{"compound": "Ta2Nb13C6N9", "space_group": "No. 1", "system": "intermediate pair configuration", "method": "r2SCAN", "minimum distance between the two tantalum atoms [Å]": 4.142}